{"formula": "In2GaAl2P2As3", "sg": "Pm", "xc": "PBE0", "remark": "doubtful: it includes the strain energy of another functional's geometry", "formation energy referenced to the Cm phases of Ga₃Al₂P₂As₃ and In₃Al₂P₂As₃ [meV per atom]": -0.146}
{"formula": "InGa2Al2P2As3", "sg": "Pm", "xc": "PBE0", "remark": "doubtful: it includes the strain energy of another functional's geometry", "formation energy referenced to the Cm phases of Ga₃Al₂P₂As₃ and In₃Al₂P₂As₃ [meV per atom]": 2.909}